Br/Si(100)-(2×1) with Br-Si-Si-Br dimers, etch step (*Si)2(*SiBr)SiBr + H2O(g) → (*Si)2SiBr(OH) + *SiHBr (H2O breaking the Si-Si dimer bond), A_cell = 1.18 nm² by RPBE//r2SCAN+rVV10 (remark: not checked against measurements) -> adsorption energy before reaction (negative if bound) 0.03 eV, reaction energy (from the separated reactants to the product) 1.06 eV
rhombohedral Sb2Te3 (space group R-3m), Hf on Sb's site, in the growth that favours it most, with chemical potentials relative to the elements of -2.5 eV for Hf and 0 eV for Sb by r2SCAN+rVV10 with HSE06 band edges (remark: an unsure finite-size correction; not checked against measurements) -> formation energy with Fermi level at valence band top (charge +1) 0.31 eV, formation energy with Fermi level in mid gap 0.53 eV
zinc-blende GaAs (space group F-43m), Si on As's site next to a vacancy of As, charge +2, atom: Ga with 1 Si at 2.33 Å and 2 As at 2.41 Å, 2.3 Å from the defect by r2SCAN ΔSCF (remark: such values missed their lab check, which had only other elements; one k-point can split like atoms by about 0.3 eV) -> core-level Ga 2p binding-energy shift (relative to the perfect crystal) 0.47 eV, initial-state part of the Ga 2p shift (relative to the perfect crystal) 0.59 eV, final-state (screening) part of the Ga 2p shift (relative to the perfect crystal) -0.12 eV
isolated system of one neutral aluminum atom and one neutral lead atom, ΔE = E_pair − ΣE_atom, lowest electronic state identified by scalar-relativistic LDA (remark: not checked against measurements) -> interaction energy (0.6 Å apart) 886.0 eV, interaction energy (0.7 Å apart) 533.9 eV, interaction energy (0.8 Å apart) 333.9 eV, interaction energy (0.9 Å apart) 209.3 eV
bimolecular gas-phase exchange RhF₆ + Al(CH₃)₂Cl → RhClF₅ + Al(CH₃)₂F by ωB97X-D3(BJ) -> Rh-Cl distance (new bond in the first product) 2.37 Å, Rh-Cl Mayer bond order (new bond in the first product) 0.64, Hirshfeld charge on the Rh in the first product 0.86 e, Al-F distance (new bond in the second product) 1.67 Å, Al-F Mayer bond order (new bond in the second product) 1.06, Hirshfeld charge on the Al in the second product 0.65 e
SiCl₂ adsorbed on the (131) surface of C54-phase TiSi₂ with mixed Si/Ti termination (lattice parameters a < b < c) by rev-vdW-DF2 (remark: this method missed its lab check on binding energies; some starts fell apart, so it may be short-lived) -> harmonic free energy of adsorption at 10 Pa (200 °C) -2.09 eV, harmonic free energy of adsorption at 10 Pa (300 °C) -1.82 eV, harmonic free energy of adsorption at 10 Pa (400 °C) -1.56 eV
zincblende GaSb, P_Sb defect, neutral charge state by DFT (PBEsol) -> distance from P to Ga (the 4 nearest Ga) 2.45 Å
the reaction Al(C2H5)2(acac)* → Al(C2H5)2* + acac* on Al/Co-terminated CoAl(110), acac: acetylacetonate by r2SCAN+rVV10//rev-vdW-DF2 (remark: the same calculation in rev-vdW-DF2 missed its lab check; the program warned about an electronic state; DFT didn't follow the whole path; the slab's lower magnetic state isn't used) -> activation barrier from the adsorbed reactant 0.86 eV, energy of the transition state relative to the gas-phase reactant -1.33 eV
amorphous indium gallium oxide (In:Ga = 2:1 in atomic ratio) with interstitial oxygen, site relaxing to an O–O peroxide dimer in the 0 charge state, with neighbors Ga at 1.98 Å and In at 2.26 Å on one end, two In at 2.22 and 2.24 Å on the other by HSE06 (relaxed in HSE06) (remark: a learned potential made the glass; not checked against measurements, and a related check on crystals missed; the RPA puts such levels lower in energy; one site in one model) -> transition level below conduction band (0/-2) 0.78 eV
the gas-phase dissociative ionization e⁻ + W(CF3)Cl5 → WCl5 + CF3⁺ + 2 e⁻ by r2SCAN-D4//ωB97X-D3(BJ) (remark: not checked against measurements) -> thermochemical threshold energy at 0 K 10.12 eV
amorphous Al2O3 with 7.2 OH per nm², Mo(CO)6 adsorbed on a full inhibitor layer of butylphosphonic acid (bound by BuPO3H2 + OH* → PC4H10O3* + H2O; 5.4 per nm²), 1.11 nm² cell by optB88-vdW//r2SCAN+rVV10 (remark: not checked against measurements; one patch of a glass that a learned potential made; the reference layer relaxed to a lower form; the slab has a lower form) -> molecular adsorption energy (negative if bound) -0.64 eV
Au on Pt's site beside a vacancy of Se in free-standing monolayer 1T-PtSe2 by HSE06 hybrid DFT (remark: depends on the cell's size; a hybrid suits the metal reservoir poorly; not checked against measurements) -> formation energy when neutral (from fcc Au, fcc Pt and solid Se) 3.43 eV
a free-standing (111) film of 4 cation layers cut from polar orthorhombic (Pca21) ZrO2, polar axis c, with 1 × (OH⁻ added on the positive face and H⁺ added on the negative face) per 46 Å² cell by LDA on r2SCAN+rVV10 geometries (remark: not checked against measurements; sensitive to the arrangement of H) -> vacuum level at the polarization's positive face minus that at its negative face 0.32 eV
adsorbate-free Mo(110), surface Mo atom (bonded to 10 Mo, and to 2 C of the adsorbate; 0.1 Å above the adsorbate-free surface's top heavy atom) beside reacted hexafluorobutadiene (split into C4F4 (on Mo) and 2 × F (on Mo)), surface concentration Γ = 0.89 nm⁻² by r2SCAN ΔSCF on r2SCAN+rVV10 geometries (remark: its lab check passed, but had no case like this; other products may be lower) -> core-level Mo 3d5/2 binding energy (from the Fermi level, calibrated to one measured line) 227.74 eV, core-level Mo 3d5/2 binding-energy shift (relative to the substrate's own line) -0.16 eV, initial-state part of the Mo 3d5/2 shift (relative to the substrate's own line) -0.07 eV, final-state (screening) part of the Mo 3d5/2 shift (relative to the substrate's own line) -0.09 eV
SiO₂/Si(001) stack, O atom (bonded to 2 Si at 1.61 to 1.63 Å with an angle of 144°; 3.9 Å from the defect's centre; 1.8 Å into the amorphous SiO2 from the interface) at a Si dangling bond (backed by three Si, a model of the Pb1 centre) with N in place of the Si (charge 0; 1.2 Å into the Si from the interface) in a stack by r2SCAN ΔSCF on HSE06 geometries (remark: atoms' shifts narrowly missed their lab check; one small model of the interface) -> core-level O 1s binding-energy shift (relative to the mean line inside the amorphous SiO2 without the defect) -0.65 eV
surface dissociation of OH* to H* + O* on Ir(111) precovered by oxygen (5.8 atoms nm⁻²), slab cell with a surface area of 1.03 nm² by rev-vdW-DF2 (remark: this method missed its lab check on clean surfaces' barriers; the barrier may be too high, as the path starts above the reactants' lowest state) -> activation barrier from the adsorbed reactant 1.40 eV, reverse activation barrier from the separately adsorbed products 1.22 eV, energy of the transition state less that on the clean surface, both relative to the gas 0.45 eV
second transition state in the aqueous cleavage of the Hf-O bond of HfF3-OSi(OH)3 (a cluster model of a silicate of Hf) by H2O2 (keeping its O-O bond), 3 further explicit waters, etchant at 1 mol/L, a path on which the metal first binds the new group; at this point: 2 H transfers by B3LYP-D4/C-PCM -> Hf-O distance (bond to the leaving group) 2.212 Å, magnitude of the imaginary frequency 558 cm-1
oxidative addition reaction Pt(PF₃)₃ + H₂ → PtH₂(PF₃)₃ in the gas phase by PW6B95-D3(BJ)//ωB97X-D3(BJ) (remark: the same calculation in ωB97M-V missed its lab check on transition metals' reaction enthalpies; the path may end in a higher isomer of the product) -> reaction enthalpy at 298 K 5.1 kJ/mol
the reaction Ta((CH3)3CNH2)(NH)* → Ta(NH)* + (CH3)3CNH2* on N-terminated ε-TaN(10-11) by r2SCAN+rVV10//rev-vdW-DF2 (remark: the same calculation in rev-vdW-DF2 missed its lab check; the barrier may be far too high, as the path may not begin at the reactant's lowest pose) -> activation barrier from the adsorbed reactant 1.54 eV
first transition state in the aqueous cleavage of the Si-O bond of SiF3-OSi(OH)3 (a cluster model of SiO2) by water (helped by ethylenediamine), 3 further explicit waters, etchant at 1 mol/L, associative path; at this point: Si-O forms by ωB97M-V/SMD//B3LYP-D4 -> Si-O Wiberg bond order (bond to the leaving group) 0.81, intrinsic atomic orbital charge on the central Si 2.10 e, intrinsic atomic orbital charge on the leaving O -1.02 e, Si-O Wiberg bond order (forming bond) 0.12
wurtzite ZnO (space group P63mc), vacancy of Zn next to interstitial H, charge 0, spin 1/2, about C1 symmetry, nucleus: Zn with 4 O at 1.94 to 2.00 Å, 2.0 Å from the atom with the most spin, the lower in isotropic coupling's size of 2 such by r2SCAN on HSE06 geometries (remark: the isotropic part lacks core polarization) -> isotropic ⁶⁷Zn hyperfine coupling a -17.0 MHz, axial ⁶⁷Zn hyperfine coupling b (A∥ = a + 2b) -1.74 MHz
clean copper (111) surface, reaction [C4H9O3P]H* + Hf(NEtMe)4 → [C4H9O3P]Hf(NEtMe)3* + HNEtMe (Hf(NEtMe)4 = tetrakis(ethylmethylamido)hafnium) at a full inhibitor layer of butylphosphonic acid (bound by BuPO3H2 → PC4H10O3* + ½ H2; 5.4 per nm²), less one molecule per cell,, in-plane cell area 1.48 nm² by optB88-vdW//r2SCAN+rVV10 (remark: not checked against measurements; a chelated product may be lower; a product has no bond to the surface, and might desorb; the reference layer relaxed to a lower form; the separated products may be too high) -> reaction energy (from the separated reactants to the separated products) 0.49 eV
gas-phase dissociative ionization e⁻ + Ti(OEt)2 → Ti(OEt) + OEt⁺ (rearranged) + 2 e⁻ by r2SCAN-D4//ωB97X-D3(BJ) (remark: not checked against measurements; a ground state's spin is unsure) -> thermochemical threshold energy at 0 K 11.24 eV
clean cobalt (0001) surface, reaction butanal → C4H7O* + H* (by C-H scission), in-plane cell area 0.84 nm² by RPBE//r2SCAN+rVV10 (remark: r2SCAN+rVV10 missed its lab check on barriers) -> activation barrier (from the adsorbed state) 0.33 eV, transition-state energy (relative to the separated reactants) 0.43 eV